r²SCAN+rVV10 predicts that Cs₂AgTaS₄ (C2, monoclinic) has a net moment of 0.00 μB per atom. r²SCAN+rVV10 gives La2BrCl2 (C2/m) an energy of formation of -2.13 eV per atom. DFT-r2SCAN predicts that ZnSiAs2 (Pna21) has a volume of 21.5 Å³ per atom. HSE06's gap, shifted by Allen-Heine-Cardona theory (PBEsol) and a learned potential's expansion (of a structure that only it relaxed) gives Sr₃PCl₃ (Pm-3m, cubic) a computed band gap at 300 K of 2.32 eV. DFT-PBE predicts that Li4SbS2Br3 (P21/m) (compare: mixture) has a volume in PBE of 22.64 Å³ per atom and a formation energy in PBE of -1.187 eV per atom. r²SCAN+U gives Cr₃VO₆ (R3, rhombohedral) a net moment of 0.10 μB per atom. HSE06+D3 predicts that corundum-type Ti2O3 (R-3c) has a density of 4.76 g/cm³. When it is measured, the density is 4.6 g/cm³ (trigonal). DFT-HSE06 gives tetraphosphorus hexasulfide (P2₁/m, monoclinic) a computed band gap of 2.93 eV. PBE0 predicts that MnPd₂F₆ (P-31m, trigonal) has a net moment of 0.11 μB per atom. DFT-HSE06 gives Si₃O₅F₂ (Ama2, orthorhombic) a computed least direct gap of 7.92 eV. r²SCAN+rVV10 predicts that LiH4BO4 (P2) has a net moment of 0.00 μB per atom. DFT-r2SCAN predicts that Ba₃Ag₃Sb₂As (R32, rhombohedral) has a density of 6.33 g/cm³, an energy above competing phases of 37 meV/atom and a cohesive energy of 3.42 eV/atom.